Computed values

compound; space group; case; theory; remark; result
GaNi2La2; Cmmm; -; DFT-PBEsol; -; density of states within about 0.2 eV of the Fermi energy 0.736 states/eV per atom
Y6AsSe5(010) surface; C2/m; t_film = 18.1 Å; HSE12s; -; density of states within about 0.2 eV of the Fermi energy 0.412 states/eV per atom
Co2TbB2; I4/mmm; -; HISS; not the ground state; "density of states within about 0.2 eV of the Fermi energy 0.209 states/eV per atom; spin polarization near E_F 7.02 %; highest spin magnetic moment among all atomic sites 6.036 Bohr magnetons"
TaTiO4(001) surface; P2/c; t_film = 5.0 Å; optB88-vdW; -; "density of states within about 0.2 eV of the Fermi energy 0.371 states/eV per atom; spin polarization near E_F 16.64 %; highest spin magnetic moment among all atomic sites 0.421 Bohr magnetons"